DFT results

crystal	space group	case	theory	remark	result	expt.
InGa2AsSb2	P3m1	-	PBEsol	-	average volume per atom 28.6 Å³/atom	-
NbZrCN	P4/mmm	neutral point defect N_C, supercell size: 32 atoms, reference: pure elements	r2SCAN+rVV10	doubtful: it includes the strain energy of another functional's geometry	defect formation energy -1.85 eV	-
ordered ZnS0.5Se0.5	Pmc2_1	-	PBE	-	cell length a 3.949 angstrom; cell length b 6.840 angstrom; c-axis length 6.477 angstrom; theoretical density 4.591 g/cm^3; average nearest-neighbour interatomic distance 2.393 angstrom; shortest interatomic distance d_min 2.363 angstrom	-
ordered PbSe0.8Te0.2 (100)	C2/m	thickness t = 12.6 Å	PBEsol	-	calculated bandgap 0.65 eV	-
2H-SnS2	-	nanosheet, 3 monolayers	LDA	-	valence band maximum below the vacuum level 6.84 eV	SnS2 (P-3m1): ionisation energy = 6.44 eV (single crystal, 300 K, slight surface contamination, possible band bending, XPS)
ordered Sn0.25Ge0.75Te (010)	Cm	thickness t = 4.2 Å	PBEsol	-	electron affinity χ 4.02 eV	-
Nb2OC	Imm2	neutral point defect V_Nb (next to 4 C and 2 O), supercell size: 36 atoms, reference: pure elements	MACE-MPA-0 (machine-learned potential)	-	defect formation energy 1.65 eV	-
ordered Ta0.5Nb0.5Al3	Cmmm	point defect Zr_Nb, doped at 1 in 4, biaxially strained by -0.75% in the (010) plane (tetragonal {001})	r²SCAN	-	substitutional energy 0.10 eV	-
ScSbSeTe2	R3m	nanosheet, 1L	LDA (VWN)	-	calculated minimum direct band gap 1.123 eV	-
monoclinic Ag2Te (010)	-	thickness t = 9.1 Å	PBE	-	calculated minimum direct band gap 0.591 eV	-
tin platinum selenide Sn3PtSe8	P-3m1	point defect As_Se (site 3 of 4), dopant: As, 12.5%	r2SCAN+rVV10	-	calculated electronic gap between occupied and empty levels 0.000 eV	-
iron tantalum oxide FeTaO4	P2_1/c	(001) face, thickness t = 10.2 Å	r²SCAN	not the ground state	electron affinity χ 5.41 eV	-